Ag2GeS2Se in Cmc21, (100) surface, 11.8 Å film by DFT (r2SCAN) => specific surface energy 0.2 J/m2